- *MoCl5 → *MoCl4 + *Cl on Mo(110) predosed with chlorine to 8.0 atoms nm⁻², 1.12 nm² cell: rev-vdW-DF2 (remark: this method puts whole depositions too far uphill; the layer rearranges into a higher form than its reference, and a lower one may exist; an adsorbed state may be short-lived) reaction energy relative to isolated adsorbed species, without coadsorbate interactions -0.57 eV
- bare Ru(0001), reaction Si(nBu)(OH)3 → C4H11O3Si* + H* (by C-H scission; Si(nBu)(OH)3 = butyltrihydroxysilane), 1.01 nm² cell: rev-vdW-DF2//r2SCAN+rVV10 (remark: not checked against measurements) ΔE_rxn (separated reactants → adsorbed products, surface annealed) -1.67 eV